Calculated properties

We ran HSE06 on r2SCAN geometries on an O atom (bonded to 2 Ga and 1 Zn; 2.94 Å from the defect) at interstitial H (charge -1; as a hydroxyl; nearest metals Zn at 2.4 Å, Ga at 2.4 Å, Zn at 2.7 Å, In at 3.1 Å and In at 3.3 Å) in amorphous InGaZnO4 (remark: such values missed their lab check; a learned potential made the glass; metals trap two of the electrons, and in HSE06 such forms are almost never as stable as charge +1; includes a lasting rearrangement of the glass; the sign means little, as η is near 1) and found that its ¹⁷O quadrupolar coupling constant C_Q is 3.15 MHz.